Relaxed structures from a DFT study of interstitial H at the Σ3 (112)[1-10] symmetric tilt grain boundary in diamond-cubic Si

They can include metastable forms and reference structures, such as a clean host or a free molecule. Learned potentials proposed many of the starting structures, and made any amorphous part.

A periodic cell (HSi224, charge -1), relaxed in r2SCAN:
225
Lattice="11.549 9.4297 0 -3.8497 9.4297 0 0 0 31.8957" pbc="T T T"
Si -2.783 10.246 0.089
Si 0.854 10.244 0.087
Si 4.916 10.249 0.081
Si 8.555 10.245 0.083
Si 2.883 11.464 0.444
Si 10.583 11.464 0.447
Si -0.964 11.7 0.5
Si 6.737 11.7 0.497
Si 0.89 6.32 1.682
Si 4.875 6.318 1.676
Si -2.195 8.616 1.729
Si 0.258 8.616 1.732
Si 5.507 8.613 1.711
Si 7.963 8.618 1.73
Si 4.741 15.75 1.682
Si 8.727 15.751 1.675
Si -0.971 2.994 2.675
Si 2.881 3.178 2.698
Si 2.884 5.577 2.738
Si 2.877 12.426 2.671
Si 6.735 12.61 2.695
Si 6.737 15.011 2.737
Si -0.969 5.375 2.779
Si 2.881 14.807 2.78
Si 0.98 2.33 3.82
Si 4.873 9.404 3.848
Si 0.929 11.763 3.828
Si 4.83 11.758 3.806
Si 8.63 11.763 3.829
Si -2.834 9.403 3.875
Si 0.868 9.408 3.888
Si 8.581 9.406 3.886
Si 2.882 8.636 4.905
Si -0.971 6.228 4.994
Si 6.726 6.232 4.995
Si 2.883 6.28 4.979
Si 10.581 8.648 4.953
Si 6.74 15.719 4.975
Si -0.99 8.598 5.085
Si 6.71 8.606 5.061
Si 0.945 3.112 6.033
Si 0.95 12.544 6.045
Si 8.665 12.55 6.045
Si 4.799 12.551 6.011
Si 0.966 5.466 6.089
Si 4.794 5.469 6.102
Si 4.824 14.892 6.067
Si 8.649 14.902 6.102
Si -0.984 11.748 7.134
Si 10.584 11.723 7.131
Si 2.887 11.763 7.129
Si 6.719 11.777 7.115
Si 2.892 9.404 7.172
Si 6.666 9.435 7.239
Si 10.467 9.36 7.243
Si -1.016 9.388 7.292
Si 0.973 6.263 8.308
Si 4.817 6.252 8.327
Si 0.966 8.612 8.282
Si 4.846 15.613 8.296
Si 8.662 15.685 8.331
Si -2.963 8.604 8.378
Si 4.79 8.6 8.382
Si 8.402 8.488 8.461
Si -0.943 3.128 9.324
Si 2.873 3.119 9.339
H 7.029 7.9 9.282
Si 6.73 12.534 9.34
Si 2.897 12.557 9.336
Si -0.946 5.495 9.435
Si 2.886 5.486 9.441
Si 2.91 14.93 9.432
Si 6.752 14.892 9.449
Si 0.959 2.266 10.407
Si 0.967 11.728 10.356
Si 4.807 11.692 10.405
Si 8.681 11.751 10.37
Si 0.981 9.389 10.496
Si -2.891 9.362 10.65
Si 4.821 9.363 10.647
Si 8.704 9.428 10.564
Si -0.927 6.294 11.683
Si 2.865 6.295 11.685
Si 6.784 6.301 11.672
Si -0.882 8.657 11.745
Si 6.708 15.726 11.688
Si 2.83 8.661 11.765
Si 6.826 8.665 11.76
Si 10.541 8.662 11.8
Si 0.969 12.623 12.482
Si 8.664 12.635 12.495
Si 0.963 3.004 12.592
Si 4.82 12.434 12.59
Si 0.969 5.365 12.725
Si 4.829 5.514 12.699
Si 4.814 14.792 12.728
Si 8.665 14.951 12.713
Si 2.969 2.434 13.71
Si 2.817 11.862 13.712
Si 6.819 11.863 13.721
Si 10.511 11.862 13.719
Si -0.267 9.573 13.907
Si 2.198 9.573 13.914
Si 7.423 9.571 13.926
Si 9.893 9.573 13.937
Si 0.966 5.284 15.063
Si 4.818 5.439 15.051
Si 4.817 14.718 15.066
Si 8.665 14.873 15.062
Si -1.006 4.039 15.469
Si 2.939 4.037 15.466
Si 2.846 13.468 15.464
Si 6.786 13.47 15.471
Si -0.854 8.619 16.024
Si 2.783 8.615 16.025
Si 6.845 8.625 16.04
Si 10.482 8.618 16.041
Si 0.963 7.162 16.436
Si 8.661 7.164 16.444
Si -2.883 7.401 16.394
Si 4.817 7.399 16.387
Si -1.029 3.116 17.621
Si 2.958 3.116 17.621
Si 2.822 12.545 17.617
Si 6.808 12.547 17.626
Si -0.264 10.247 17.672
Si 2.191 10.248 17.663
Si 7.433 10.249 17.686
Si 9.887 10.25 17.674
Si 0.962 6.255 18.634
Si 4.817 6.441 18.613
Si 4.812 15.684 18.639
Si 8.667 15.871 18.619
Si 0.964 3.855 18.68
Si 4.817 4.06 18.72
Si 4.812 13.285 18.682
Si 8.667 13.491 18.724
Si -0.932 7.099 19.772
Si 2.863 7.098 19.756
Si 6.765 7.099 19.772
Si -0.876 9.456 19.83
Si 2.811 9.454 19.807
Si 6.823 9.456 19.84
Si 10.51 9.455 19.815
Si 6.713 16.528 19.76
Si 0.958 0.797 20.853
Si 0.962 3.155 20.923
Si 4.805 10.227 20.855
Si 0.969 12.64 20.935
Si 4.81 12.584 20.924
Si 8.668 12.64 20.939
Si 0.98 10.27 21.027
Si 8.679 10.27 21.035
Si 2.88 3.961 22.035
Si -0.955 6.32 21.988
Si 2.885 6.314 21.967
Si 6.742 6.319 21.988
Si 2.898 13.393 22.05
Si 6.729 13.39 22.037
Si 6.734 15.743 21.97
Si -0.95 3.964 22.05
Si -2.895 7.091 23.077
Si 0.975 7.108 23.084
Si 4.803 7.091 23.077
Si 8.673 7.108 23.085
Si -2.906 9.453 23.119
Si 4.791 9.453 23.119
Si 0.983 9.469 23.229
Si 8.683 9.468 23.234
Si -0.984 10.253 24.243
Si 6.714 10.252 24.243
Si -0.956 3.185 24.279
Si 2.881 3.174 24.257
Si 2.909 10.265 24.343
Si 10.611 10.265 24.344
Si 2.893 12.615 24.279
Si 6.73 12.603 24.258
Si 0.977 6.309 25.288
Si 4.795 6.304 25.285
Si 4.826 15.738 25.288
Si 8.646 15.734 25.285
Si 0.972 3.943 25.403
Si 4.801 3.936 25.394
Si 4.821 13.373 25.403
Si 8.652 13.366 25.393
Si -0.965 7.119 26.312
Si 6.733 7.119 26.312
Si 2.888 7.16 26.362
Si 6.719 9.462 26.45
Si 6.738 16.59 26.361
Si -0.98 9.462 26.451
Si 2.895 9.492 26.607
Si 10.596 9.492 26.607
Si 0.993 3.133 27.643
Si 0.928 12.562 27.637
Si 4.843 12.563 27.643
Si 8.628 12.562 27.637
Si -2.818 10.198 27.731
Si 0.884 10.197 27.706
Si 4.881 10.199 27.728
Si 8.583 10.197 27.704
Si -0.964 6.234 28.439
Si 6.734 6.234 28.44
Si 2.886 6.424 28.546
Si 6.736 15.854 28.545
Si -0.965 3.915 28.661
Si 2.886 4.064 28.684
Si 2.884 13.345 28.661
Si 6.736 13.494 28.684
Si -2.811 6.997 29.667
Si 0.883 6.996 29.667
Si 4.888 6.997 29.668
Si 4.732 16.426 29.666
Si -2.195 9.286 29.878
Si 0.269 9.287 29.869
Si 5.504 9.287 29.873
Si 7.969 9.287 29.866
Si -0.964 3.993 31.011
Si 2.884 4.146 31.021
Si 2.885 13.424 31.011
Si 6.735 13.577 31.021
Si 0.914 5.397 31.424
Si 4.855 5.394 31.421
Si 4.763 14.826 31.424
Si 8.707 14.826 31.421

A periodic cell (HSi224, charge -1), relaxed in r2SCAN:
225
Lattice="11.549 9.4297 0 -3.8497 9.4297 0 0 0 31.8957" pbc="T T T"
Si -2.778 10.243 0.083
Si 0.86 10.245 0.087
Si 4.927 10.247 0.086
Si 8.564 10.244 0.085
Si 2.894 11.463 0.439
Si 10.593 11.461 0.452
Si -0.961 11.699 0.498
Si 6.747 11.699 0.499
Si 0.898 6.32 1.684
Si 4.881 6.319 1.68
Si -2.185 8.613 1.722
Si 0.269 8.617 1.735
Si 5.516 8.614 1.724
Si 7.97 8.617 1.732
Si 4.75 15.749 1.683
Si 8.739 15.745 1.682
Si -0.94 2.984 2.684
Si 2.88 3.177 2.693
Si 2.89 5.576 2.741
Si 2.894 12.422 2.664
Si 6.749 12.607 2.696
Si 6.745 15.007 2.739
Si -0.955 5.361 2.781
Si 2.89 14.805 2.779
Si 0.938 11.775 3.803
Si 4.846 11.768 3.815
Si 8.65 11.769 3.829
Si 1.002 2.342 3.861
Si -2.807 9.415 3.86
Si 0.873 9.415 3.893
Si 4.888 9.412 3.866
Si 8.586 9.414 3.887
Si 2.89 8.637 4.905
Si 6.751 18.067 4.906
Si -0.945 6.202 4.996
Si 6.742 6.238 4.992
Si 2.877 6.283 4.982
Si 6.748 15.709 4.982
Si -0.988 8.568 5.071
Si 6.729 8.605 5.079
Si 4.826 12.547 6.03
Si 0.996 12.586 5.993
Si 1.101 3.067 6.099
Si 0.983 5.423 6.098
Si 4.804 5.495 6.087
Si 8.685 12.537 6.051
Si 4.827 14.9 6.087
Si 8.662 14.892 6.102
Si -0.902 2.351 7.112
Si 2.89 11.779 7.118
Si 6.742 11.757 7.13
Si 2.886 9.419 7.168
Si 10.599 9.42 7.17
Si -1.014 9.33 7.273
Si 6.707 9.398 7.284
Si -0.714 11.655 7.286
H 0.681 11.104 8.122
Si 4.794 6.248 8.332
Si 0.967 6.262 8.303
Si 0.964 8.607 8.283
Si 8.678 8.613 8.287
Si 4.814 15.693 8.308
Si 8.648 15.662 8.336
Si -2.936 8.575 8.387
Si 4.772 8.599 8.382
Si -0.963 3.124 9.327
Si 6.707 12.545 9.339
Si 2.888 12.567 9.325
Si 2.832 3.167 9.399
Si -0.951 5.489 9.438
Si 2.893 14.93 9.44
Si 2.857 5.508 9.466
Si 6.718 14.907 9.452
Si 0.942 11.733 10.311
Si 0.93 2.281 10.424
Si 4.79 11.706 10.406
Si 8.653 11.74 10.357
Si 0.965 9.397 10.492
Si 8.668 9.398 10.5
Si -2.902 9.372 10.649
Si 4.786 9.373 10.65
Si -0.936 6.296 11.682
Si 2.851 6.309 11.703
Si 6.758 6.3 11.685
Si 6.798 8.664 11.748
Si 6.698 15.726 11.691
Si -0.892 8.66 11.752
Si 2.801 8.668 11.779
Si 10.512 8.661 11.772
Si 0.968 12.611 12.463
Si 8.657 12.623 12.488
Si 0.952 3.003 12.607
Si 4.801 12.436 12.594
Si 0.955 5.366 12.731
Si 4.807 5.502 12.706
Si 4.802 14.797 12.729
Si 8.657 14.943 12.706
Si 2.969 2.44 13.709
Si 2.801 11.87 13.722
Si 6.806 11.866 13.713
Si 10.5 11.864 13.726
Si -0.278 9.579 13.912
Si 2.186 9.584 13.923
Si 7.418 9.575 13.91
Si 9.883 9.574 13.92
Si 0.956 5.283 15.068
Si 4.807 5.438 15.056
Si 4.805 14.715 15.067
Si 8.655 14.869 15.057
Si -1.018 4.039 15.474
Si 2.929 4.036 15.468
Si 2.835 13.469 15.473
Si 6.777 13.467 15.469
Si -0.863 8.62 16.025
Si 2.773 8.616 16.027
Si 6.835 8.618 16.026
Si 10.472 8.616 16.028
Si 0.954 7.162 16.439
Si 8.653 7.162 16.439
Si -2.892 7.4 16.387
Si 4.806 7.398 16.387
Si -1.035 3.115 17.623
Si 2.952 3.116 17.623
Si 2.815 12.544 17.622
Si 6.801 12.545 17.624
Si -0.272 10.247 17.675
Si 2.183 10.248 17.666
Si 7.427 10.246 17.674
Si 9.882 10.248 17.665
Si 0.956 6.254 18.636
Si 4.811 6.44 18.614
Si 4.805 15.683 18.636
Si 8.661 15.87 18.614
Si 0.958 3.854 18.682
Si 4.81 4.059 18.723
Si 4.807 13.283 18.682
Si 8.659 13.489 18.723
Si -0.939 7.098 19.771
Si 2.858 7.096 19.758
Si 6.76 7.097 19.771
Si -0.881 9.454 19.832
Si 2.806 9.452 19.809
Si 6.818 9.454 19.831
Si 10.505 9.452 19.808
Si 6.707 16.526 19.757
Si 0.952 0.795 20.852
Si 0.957 3.153 20.924
Si 4.801 10.225 20.852
Si 0.964 12.639 20.938
Si 4.807 12.583 20.925
Si 8.664 12.639 20.938
Si 0.975 10.268 21.029
Si 8.674 10.268 21.028
Si 2.876 3.959 22.037
Si -0.959 6.317 21.987
Si 2.881 6.311 21.968
Si 6.74 6.317 21.988
Si 6.726 13.389 22.038
Si 6.731 15.741 21.968
Si -0.954 3.962 22.05
Si 2.895 13.392 22.05
Si 0.971 7.106 23.084
Si 4.801 7.089 23.077
Si 8.671 7.106 23.084
Si -2.909 9.451 23.118
Si 4.79 9.451 23.118
Si 8.651 16.519 23.077
Si 0.982 9.467 23.23
Si 8.681 9.467 23.23
Si -0.986 10.251 24.242
Si 6.713 10.251 24.242
Si -0.957 3.184 24.279
Si 2.879 3.171 24.258
Si 2.909 10.263 24.343
Si 10.608 10.263 24.342
Si 2.892 12.613 24.279
Si 6.73 12.601 24.259
Si 0.977 6.307 25.288
Si 4.795 6.302 25.285
Si 4.826 15.737 25.288
Si 8.646 15.731 25.284
Si 0.971 3.941 25.404
Si 4.801 3.934 25.394
Si 4.821 13.371 25.404
Si 8.651 13.363 25.394
Si -0.966 7.117 26.313
Si 6.733 7.118 26.312
Si 2.888 7.158 26.362
Si 6.738 16.587 26.362
Si -0.979 9.46 26.45
Si 6.72 9.461 26.451
Si 2.897 9.491 26.607
Si 10.596 9.49 26.606
Si 0.995 3.132 27.644
Si 0.93 12.561 27.637
Si 4.845 12.562 27.644
Si 8.631 12.56 27.638
Si -2.816 10.197 27.729
Si 0.885 10.195 27.706
Si 4.883 10.197 27.73
Si 8.585 10.195 27.705
Si -0.962 6.231 28.44
Si 6.737 6.233 28.439
Si 2.889 6.423 28.546
Si 6.74 15.851 28.546
Si -0.962 3.912 28.664
Si 2.889 4.063 28.684
Si 2.887 13.345 28.66
Si 6.739 13.492 28.684
Si -2.807 6.994 29.669
Si 0.885 6.994 29.667
Si 4.892 6.995 29.669
Si 4.736 16.424 29.666
Si -2.192 9.283 29.875
Si 0.273 9.285 29.869
Si 5.51 9.284 29.877
Si 7.975 9.284 29.868
Si -0.959 3.991 31.015
Si 2.889 4.145 31.021
Si 2.891 13.424 31.01
Si 6.742 13.576 31.022
Si 0.919 5.396 31.425
Si 4.861 5.394 31.424
Si 4.77 14.825 31.424
Si 8.712 14.824 31.425

A periodic cell (HSi224, charge -1), relaxed in r2SCAN:
225
Lattice="11.549 9.4297 0 -3.8497 9.4297 0 0 0 31.8957" pbc="T T T"
Si -2.781 10.245 0.092
Si 0.858 10.245 0.087
Si 8.557 10.243 0.088
Si 4.922 10.25 0.089
Si 2.887 11.467 0.448
Si 10.586 11.465 0.447
Si -0.961 11.699 0.498
Si 6.743 11.704 0.498
Si 0.89 6.319 1.682
Si 4.869 6.319 1.661
Si -2.192 8.61 1.73
Si 0.263 8.616 1.733
Si 5.512 8.608 1.717
Si 7.967 8.613 1.735
Si 4.757 15.749 1.68
Si 8.711 15.747 1.689
Si -0.964 2.999 2.675
Si 2.888 3.181 2.694
Si 2.883 5.58 2.737
Si 2.884 12.433 2.674
Si 6.744 12.622 2.691
Si 2.88 14.817 2.749
Si -0.972 5.379 2.779
Si 6.732 15.022 2.786
Si 0.988 2.33 3.813
Si 0.934 11.765 3.827
Si 4.845 11.755 3.792
Si 8.637 11.767 3.826
Si -2.827 9.403 3.873
Si 0.877 9.409 3.888
Si 4.88 9.409 3.852
Si 8.59 9.413 3.887
Si 6.689 6.263 4.937
Si 2.89 8.628 4.905
Si 6.738 18.017 4.907
Si -0.996 6.219 5
Si 2.878 6.274 4.982
Si -0.984 8.591 5.079
Si 6.72 8.613 5.064
Si 6.601 15.66 5.054
Si 0.974 3.125 6.021
Si 4.84 12.482 6.008
Si 0.975 12.553 6.041
Si 8.666 12.556 6.041
Si 0.954 5.476 6.08
Si 4.805 5.478 6.089
Si 8.6 14.912 6.083
Si 4.537 14.784 6.252
Si -0.945 2.342 7.12
Si 6.75 11.734 7.13
Si -0.959 11.757 7.126
Si 2.911 11.766 7.125
H 3.178 14.205 7.054
Si 2.901 9.405 7.171
Si 10.611 9.412 7.158
Si -0.98 9.395 7.282
Si 6.728 9.379 7.285
Si 4.825 6.246 8.322
Si 0.972 6.25 8.308
Si 0.986 8.596 8.289
Si 8.704 8.622 8.304
Si 8.664 15.674 8.32
Si -2.91 8.595 8.386
Si 4.788 8.591 8.387
Si 4.848 15.721 8.37
Si -0.944 3.125 9.332
Si 2.884 3.124 9.334
Si 2.916 12.559 9.326
Si 6.724 12.554 9.333
Si -0.949 5.491 9.437
Si 2.892 5.491 9.443
Si 2.912 14.925 9.439
Si 6.753 14.923 9.467
Si 0.968 2.272 10.405
Si 0.98 11.742 10.357
Si 4.813 11.7 10.41
Si 8.664 11.749 10.366
Si 0.982 9.398 10.495
Si 8.678 9.411 10.509
Si -2.894 9.369 10.651
Si 4.809 9.369 10.651
Si -0.929 6.297 11.682
Si 2.86 6.295 11.688
Si 6.764 6.296 11.686
Si -0.883 8.662 11.748
Si 6.713 15.726 11.703
Si 2.822 8.66 11.772
Si 6.814 8.659 11.755
Si 10.519 8.662 11.777
Si 0.965 12.628 12.486
Si 8.664 12.635 12.492
Si 0.963 3.006 12.592
Si 4.815 12.441 12.593
Si 0.964 5.367 12.727
Si 4.814 5.518 12.716
Si 4.809 14.801 12.732
Si 8.668 14.952 12.721
Si 2.966 2.436 13.713
Si 2.812 11.865 13.715
Si 6.815 11.87 13.718
Si 10.51 11.866 13.717
Si -0.271 9.575 13.911
Si 2.194 9.576 13.918
Si 7.427 9.579 13.912
Si 9.892 9.577 13.922
Si 0.962 5.283 15.066
Si 4.807 5.435 15.063
Si 4.812 14.713 15.068
Si 8.665 14.868 15.068
Si -1.007 4.036 15.473
Si 2.931 4.033 15.473
Si 2.84 13.467 15.47
Si 6.784 13.468 15.474
Si -0.859 8.618 16.026
Si 2.777 8.615 16.028
Si 6.84 8.619 16.026
Si 10.476 8.615 16.03
Si 0.958 7.16 16.439
Si 8.656 7.161 16.44
Si -2.888 7.4 16.392
Si 4.81 7.398 16.389
Si -1.032 3.112 17.623
Si 2.952 3.112 17.627
Si 2.817 12.543 17.621
Si 6.803 12.544 17.627
Si -0.269 10.245 17.676
Si 2.185 10.247 17.666
Si 7.429 10.245 17.676
Si 9.884 10.246 17.667
Si 0.957 6.252 18.636
Si 4.812 6.439 18.616
Si 4.807 15.683 18.637
Si 8.662 15.869 18.617
Si 0.958 3.852 18.684
Si 4.812 4.058 18.722
Si 4.808 13.283 18.682
Si 8.662 13.488 18.724
Si -0.938 7.097 19.772
Si 2.858 7.096 19.758
Si 6.761 7.097 19.772
Si -0.88 9.453 19.832
Si 2.807 9.452 19.809
Si 6.819 9.454 19.832
Si 10.506 9.452 19.81
Si 6.708 16.526 19.759
Si 0.952 0.795 20.853
Si 0.957 3.153 20.926
Si 4.802 10.225 20.853
Si 0.965 12.639 20.938
Si 4.807 12.583 20.925
Si 8.664 12.638 20.938
Si 0.976 10.268 21.029
Si 8.675 10.268 21.03
Si 2.877 3.958 22.038
Si -0.96 6.317 21.988
Si 2.881 6.311 21.968
Si 6.739 6.317 21.988
Si 6.726 13.388 22.037
Si 6.731 15.741 21.969
Si -0.955 3.962 22.051
Si 2.895 13.392 22.051
Si 0.97 7.106 23.085
Si 4.8 7.089 23.077
Si 8.67 7.106 23.085
Si -2.91 9.451 23.119
Si 4.789 9.451 23.119
Si 8.65 16.519 23.077
Si 0.98 9.467 23.231
Si 8.68 9.467 23.231
Si -0.988 10.251 24.244
Si 6.712 10.251 24.243
Si -0.959 3.184 24.279
Si 2.878 3.172 24.259
Si 2.908 10.263 24.343
Si 10.607 10.263 24.343
Si 2.891 12.614 24.28
Si 6.728 12.602 24.258
Si 0.974 6.307 25.288
Si 4.793 6.303 25.285
Si 4.825 15.737 25.288
Si 8.644 15.732 25.284
Si 0.969 3.941 25.403
Si 4.8 3.934 25.394
Si 4.819 13.371 25.404
Si 8.649 13.364 25.393
Si -0.968 7.118 26.312
Si 6.732 7.118 26.31
Si 2.885 7.159 26.36
Si 6.736 16.589 26.361
Si -0.982 9.461 26.452
Si 6.718 9.461 26.451
Si 2.895 9.491 26.608
Si 10.594 9.491 26.607
Si 0.99 3.133 27.642
Si 0.928 12.562 27.638
Si 4.842 12.563 27.643
Si 8.627 12.562 27.636
Si -2.819 10.198 27.732
Si 0.883 10.197 27.706
Si 4.881 10.198 27.731
Si 8.583 10.196 27.706
Si -0.966 6.233 28.441
Si 6.735 6.234 28.438
Si 2.885 6.423 28.544
Si 6.737 15.853 28.545
Si -0.967 3.914 28.663
Si 2.883 4.063 28.681
Si 2.885 13.344 28.662
Si 6.737 13.494 28.682
Si -2.811 6.996 29.67
Si 0.882 6.995 29.666
Si 4.888 6.997 29.663
Si 4.733 16.425 29.664
Si -2.195 9.285 29.88
Si 0.271 9.286 29.87
Si 5.505 9.287 29.879
Si 7.971 9.286 29.87
Si -0.967 3.995 31.013
Si 2.882 4.144 31.017
Si 2.887 13.426 31.012
Si 6.739 13.577 31.018
Si 0.912 5.396 31.423
Si 4.851 5.393 31.412
Si 4.769 14.828 31.422
Si 8.705 14.829 31.428

A periodic cell (HSi224, charge -1), relaxed in r2SCAN:
225
Lattice="11.549 9.4297 0 -3.8497 9.4297 0 0 0 31.8957" pbc="T T T"
Si 0.86 10.247 0.086
Si 4.922 10.249 0.079
Si 8.559 10.247 0.078
Si -2.778 10.252 0.09
Si 2.89 11.463 0.444
Si 10.586 11.468 0.449
Si -0.957 11.704 0.5
Si 6.741 11.702 0.499
Si 0.898 6.325 1.683
Si 4.885 6.321 1.676
Si -2.185 8.618 1.726
Si 0.269 8.621 1.735
Si 5.512 8.617 1.712
Si 7.971 8.617 1.719
Si 4.743 15.747 1.68
Si 8.729 15.753 1.681
Si -0.966 3.002 2.677
Si 2.893 3.185 2.698
Si 2.892 5.586 2.739
Si 2.888 12.427 2.668
Si 6.74 12.611 2.697
Si 6.738 15.011 2.74
Si -0.961 5.381 2.78
Si 2.885 14.798 2.78
Si 0.99 2.339 3.815
Si 4.887 9.429 3.846
Si 0.94 11.771 3.829
Si 4.836 11.779 3.823
Si 8.638 11.776 3.836
Si -2.811 9.412 3.87
Si 0.883 9.415 3.892
Si 8.59 9.424 3.864
Si 2.902 8.646 4.911
Si 6.743 18.064 4.909
Si -0.971 6.225 4.999
Si 6.738 6.23 4.989
Si 2.893 6.287 4.982
Si 6.729 8.596 5.015
Si 6.737 15.703 4.987
Si -0.975 8.595 5.084
Si 0.966 3.129 6.026
Si 4.857 12.541 6.046
Si 0.958 12.561 6.045
Si 0.974 5.481 6.089
Si 4.807 5.487 6.103
Si 8.618 12.526 6.066
Si 4.817 14.894 6.093
Si 8.65 14.883 6.104
Si -0.96 2.351 7.12
Si 6.726 11.595 7.134
Si -0.971 11.755 7.136
Si 2.904 11.792 7.123
Si 2.888 9.435 7.179
Si 10.628 9.425 7.174
H 6.699 7.355 7.319
Si 6.716 9.05 7.285
Si -0.985 9.393 7.287
Si 0.972 6.257 8.316
Si 4.814 6.265 8.332
Si 0.979 8.608 8.292
Si 8.751 8.599 8.318
Si 4.824 15.689 8.312
Si 8.648 15.665 8.333
Si -2.905 8.587 8.39
Si 4.721 8.602 8.432
Si -0.95 3.124 9.335
Si 2.865 3.117 9.344
Si 6.73 12.518 9.294
Si 2.905 12.565 9.339
Si -0.954 5.493 9.438
Si 2.884 5.477 9.447
Si 2.9 14.933 9.441
Si 6.724 14.877 9.445
Si 0.955 2.262 10.409
Si 0.965 11.741 10.358
Si 4.82 11.708 10.405
Si 8.659 11.737 10.358
Si 0.979 9.399 10.503
Si 8.695 9.402 10.511
Si -2.901 9.361 10.657
Si 4.787 9.383 10.675
Si -0.933 6.295 11.684
Si 2.85 6.292 11.687
Si 6.768 6.294 11.686
Si 6.812 8.66 11.745
Si 6.707 15.713 11.681
Si 10.52 8.647 11.788
Si -0.888 8.66 11.752
Si 2.812 8.658 11.788
Si 0.96 12.625 12.487
Si 8.661 12.625 12.485
Si 0.957 3.003 12.593
Si 4.812 12.44 12.589
Si 0.959 5.364 12.73
Si 4.809 5.516 12.706
Si 4.812 14.798 12.731
Si 8.66 14.943 12.71
Si 2.96 2.434 13.714
Si 2.809 11.863 13.714
Si 6.813 11.864 13.713
Si 10.505 11.861 13.717
Si -0.279 9.575 13.915
Si 2.183 9.576 13.926
Si 7.427 9.573 13.908
Si 9.892 9.571 13.925
Si 0.957 5.282 15.067
Si 4.807 5.436 15.057
Si 4.81 14.714 15.067
Si 8.66 14.866 15.059
Si -1.013 4.034 15.47
Si 2.929 4.036 15.47
Si 2.838 13.466 15.467
Si 6.781 13.464 15.469
Si -0.864 8.617 16.028
Si 2.773 8.614 16.03
Si 6.838 8.618 16.024
Si 10.474 8.614 16.033
Si 0.954 7.16 16.439
Si 8.654 7.16 16.44
Si -2.892 7.396 16.39
Si 4.808 7.398 16.386
Si -1.034 3.112 17.621
Si 2.951 3.114 17.624
Si 2.815 12.543 17.618
Si 6.802 12.544 17.624
Si -0.272 10.245 17.675
Si 2.183 10.247 17.667
Si 7.428 10.245 17.674
Si 9.883 10.246 17.668
Si 0.956 6.252 18.636
Si 4.811 6.44 18.614
Si 4.805 15.682 18.637
Si 8.661 15.868 18.616
Si 0.957 3.853 18.682
Si 4.811 4.058 18.721
Si 4.807 13.283 18.681
Si 8.661 13.487 18.722
Si -0.939 7.097 19.771
Si 2.858 7.096 19.757
Si 6.76 7.097 19.771
Si -0.881 9.454 19.832
Si 2.805 9.453 19.809
Si 6.818 9.454 19.831
Si 10.505 9.452 19.81
Si 6.707 16.526 19.758
Si 0.952 0.795 20.852
Si 0.957 3.153 20.924
Si 4.801 10.225 20.852
Si 0.964 12.639 20.937
Si 4.806 12.583 20.923
Si 8.664 12.639 20.937
Si 0.974 10.268 21.029
Si 8.674 10.268 21.029
Si 2.876 3.959 22.036
Si -0.96 6.318 21.988
Si 2.881 6.312 21.967
Si 6.739 6.318 21.988
Si 2.895 13.392 22.05
Si 6.725 13.389 22.036
Si 6.73 15.742 21.968
Si -0.955 3.962 22.05
Si 0.97 7.107 23.084
Si 4.8 7.09 23.076
Si 8.67 7.107 23.084
Si -2.91 9.452 23.118
Si 4.789 9.452 23.117
Si 8.65 16.52 23.077
Si 0.98 9.468 23.23
Si 8.68 9.467 23.23
Si -0.988 10.252 24.244
Si 6.711 10.252 24.24
Si -0.959 3.185 24.279
Si 2.878 3.173 24.258
Si 2.907 10.264 24.342
Si 10.607 10.264 24.342
Si 2.891 12.615 24.279
Si 6.728 12.602 24.257
Si 0.975 6.309 25.288
Si 4.794 6.303 25.284
Si 4.825 15.738 25.287
Si 8.644 15.733 25.284
Si 0.97 3.943 25.404
Si 4.799 3.935 25.393
Si 4.82 13.372 25.403
Si 8.649 13.365 25.393
Si -0.967 7.119 26.312
Si 6.732 7.119 26.31
Si 2.887 7.16 26.361
Si 6.718 9.462 26.447
Si 6.737 16.589 26.361
Si -0.981 9.462 26.452
Si 2.895 9.492 26.606
Si 10.595 9.492 26.605
Si 0.992 3.134 27.644
Si 0.928 12.563 27.637
Si 4.843 12.564 27.643
Si 8.628 12.563 27.636
Si -2.819 10.199 27.731
Si 0.884 10.198 27.706
Si 4.882 10.199 27.726
Si 8.583 10.198 27.7
Si -0.965 6.235 28.441
Si 6.735 6.234 28.438
Si 2.887 6.425 28.546
Si 6.737 15.854 28.545
Si -0.965 3.916 28.663
Si 2.887 4.065 28.684
Si 2.885 13.345 28.661
Si 6.737 13.494 28.684
Si -2.81 6.998 29.669
Si 0.884 6.997 29.666
Si 4.891 6.998 29.666
Si 4.733 16.427 29.664
Si -2.194 9.288 29.879
Si 0.271 9.288 29.87
Si 5.507 9.288 29.871
Si 7.973 9.289 29.862
Si -0.962 3.997 31.014
Si 2.888 4.15 31.022
Si 2.887 13.424 31.011
Si 6.738 13.578 31.021
Si 0.917 5.4 31.425
Si 4.859 5.398 31.421
Si 4.766 14.828 31.422
Si 8.708 14.828 31.424
